Computed values

Si2CGe (Pmn21)
functional: PBE
energy of formation: 0.19 eV per atom